vdW-DF-cx run on Cd2Hg3Zn3Se8 (P3m1) (remark: doubtful: it includes the strain energy of another functional's geometry) finished: formation energy from the elements = -0.39 eV per atom
PBEsol run on TaIrGe (F-43m), +2% biaxial strain in the (110) plane (remark: without LO-TO splitting) finished: ω_max(Γ) = 207 cm^-1
PBEsol run on TlSe-type TlInTe2 (I4/mcm) finished: calculated Eg = 0.16 eV; vs experimental value: band gap 0.86 eV (indirect)
MACE-MPA-0 (machine-learned potential) run on LaIrSiP (P4/nmm) (remark: without LO-TO splitting) finished: ω_max(Γ) = 476 cm^-1
PBEsol run on Ta2ZrTiN4 (Cmmm) (remark: without LO-TO splitting) finished: ω_max(Γ) = 579 cm^-1
PBEsol run on wolframite-type GaTaO4 (P2/c), -1.2% biaxial strain in the (001) plane finished: elastic strain energy = 3.570 meV/atom, avg. in-plane stress (+ = tension) = -4.568 GPa
PBEsol run on Ga4GeAs2Se (I-42m) finished: average volume per atom = 23.1 Å^3/atom
PBEsol run on ZrAuIn (P63/mmc) finished: room-temperature resistivity = 35.8 uOhm cm
PBEsol run on BaHSBr (P63mc) finished: average volume per atom = 28.5 Å^3/atom
HSE06 run on BeCdSn2SbAs3 (Cm), -1.2% biaxial strain in the (001) plane (remark: doubtful: the gap is so narrow that the bands may be crossed or inverted) finished: calculated Eg = 0.14 eV
TPSS run on In3GaP2As2 (Amm2) finished: calculated Eg (direct) = 0.162 eV
rev-vdW-DF2 run on ZnSn2C3N6 (C2/m), at 16 GPa finished: average volume per atom = 11.6 Å^3/atom
PBEsol run on YPdGe2 (R-3m) finished: formation energy from the elements = -0.79 eV per atom
Stillinger-Weber (force field) run on Cd2Zn5Se7 (R3m) (remark: without LO-TO splitting) finished: ω_max(Γ) = 329 cm^-1
r2SCAN run on YMoGe (P4/nmm) (remark: without LO-TO splitting) finished: ω_max(Γ) = 253 cm^-1
PET-OMAD-S (machine-learned potential) run on Ta3GaC2 (P63/mmc) (remark: without LO-TO splitting) finished: ω_max(Γ) = 654 cm^-1
PBEsol run on VRuP (F-43m) (remark: doubtful: the gap is so narrow that the bands may be crossed or inverted) finished: calculated Eg = 0.03 eV
r2SCAN run on NbVRuC (P-3m1) finished: formation energy from the elements = -0.39 eV per atom
PBEsol run on RuCd2 (I4/mcm) finished: average volume per atom = 18.7 Å^3/atom
HSE06 run on B2 ZrCo (remark: not the ground state) finished: net spin moment = 0.50 μ_B/atom
PBEsol run on SrMgAgAl2 (Imm2) finished: bulk modulus = 54 GPa
PET-OMat-S (machine-learned potential) run on Cd5Hg2S6Se (Imm2), +2% uniaxial strain along [100] finished: minimum optical phonon frequency ω_min at the Γ point (imaginary modes negative) = 24.18 cm^-1
HSE12s run on Pb (Im-3m) finished: near-Fermi-level density of states (DOS, window half-width ≈ 0.2 eV) = 0.540 states/eV per atom, mean Fermi velocity ⟨vF⟩ = 14.68 10⁵ m/s
MGGAC run on hexagonal GeSb4Te7 (P-3m1) finished: calculated Eg = 0.44 eV; vs experimental value: GeSb4Te7 (amorphous): optical gap 0.5 eV (film, optical transmission)